We ran rev-vdW-DF2 on the band of the bend of OH bonded to Ga (6 modes per cell) on GaN(10-10), with one OH on each top Ga and one H on each top N (1.0 nm² cell) (remark: not checked against measurements) and found that its I_IR per cell (E ⊥ surface) is 150 km/mol.
When an O atom (bonded to 3 Zn; 3.33 Å from the defect) at an O vacancy holding one H (charge +1; as H on metal; the missing O was bonded to 3 In and 1 Zn; nearest metals Zn at 2.1 Å, In at 2.1 Å, In at 2.6 Å, In at 3.1 Å and In at 3.2 Å) in amorphous InZnO_x (In/Zn = 1/2) is calculated with LAK on r²SCAN geometries (remark: such values missed their lab check; a learned potential made the glass), the ¹⁷O C_Q is 4.71 MHz.
When a single O2 molecule in an interstitial position in amorphous 1:1 In-Zn oxide (at a site beside a void where it rests at charge -1 as a superoxide ion, with O bonded to Zn at 1.99 Å, Zn at 2.09 Å, and O bonded to Zn at 2.32 Å, In at 2.41 Å) is calculated with HISS (remark: a learned potential made the glass; not checked against measurements, and a related check on crystals missed; one site in one model; includes a lasting rearrangement of the glass), the (−1/−2) thermodynamic transition level below the conduction band edge is 1.54 eV.
When the reaction O-H* + Mo(cht)(CO)3 → O-Mo(CO)3(cht·H)* (Mo(cht)(CO)3 = tricarbonyl(cycloheptatriene)molybdenum) on β-Si3N4(0001) with 6.0 OH and 6.0 NH per nm² (1.50 nm² cell) is calculated with HSE06-D3(BJ)//r²SCAN+rVV10 (remark: r2SCAN+rVV10 missed its lab check on barriers; the slab has a lower form), the activation energy E_a referenced to the adsorbed state is 1.39 eV and the transition-state energy relative to the separated reactants is 0.56 eV.
We ran r2SCAN meta-GGA on an O atom (bonded to 2 In and 1 Zn; 2.83 Å from the defect) at interstitial H (charge -1; as H on metal; nearest metals In at 1.8 Å, In at 2.1 Å, Ga at 2.9 Å, In at 3.0 Å and Ga at 3.4 Å) in In-Ga-Zn oxide (amorphous, 2:3:1 metal atomic ratio) (remark: such values missed their lab check; a learned potential made the glass; usually not the lowest form at this charge) and found that its ¹⁷O C_Q is 5.17 MHz and its asymmetry parameter η of the electric field gradient tensor is 0.27.
We ran PBEsol on r²SCAN+rVV10 geometries on a shorted capacitor of tetragonal (P4mm) BaTiO3 (001) between Au(001) electrodes (17 cation planes thick, ending in TiO2, fcc Au strained to fit the film, abrupt single-domain model) (remark: the same calculation in HSE06 missed its lab check; sensitive to the k-mesh; carriers spilled into the film in r2SCAN+rVV10, so barriers and fields reflect a pinned band edge, not the interface) and found that its electron barrier Φ_e at the interface with negative bound polarization charge is -0.12 eV, its electron SBH at the interface on the head side of the polarization vector is -0.27 eV, its hole barrier Φ_h at the interface with negative bound polarization charge is 1.91 eV and its p-type SBH (polarization into the interface) is 2.07 eV.
We ran ωB97X-D3(BJ) on gaseous GaFBr2⁻ (doublet, anion of: dibromofluorogallium) and found that its ZPE is 0.088 eV.
When the zinc interstitial (Zn_i) in α-As2Te3 (under the most favourable growth conditions for the dopant, Δμ_Zn = -1.06 eV relative to the elemental phase) is calculated with r²SCAN+rVV10 with HSE06 band edges (remark: a lower state may be missing; not checked against measurements), the formation energy at the VBM for charge state +2 is 0.36 eV, the formation energy at the VBM for charge state +1 is 0.92 eV, the formation energy at the VBM for charge state 0 is 1.13 eV and the ΔH_f (E_F = E_VBM + E_g/2) is 1.12 eV.